Simulation summary

* IrHfBa2O6 (Fm-3m): hybrid DFT (HSE06) theoretical VBM–CBM gap 0.0 eV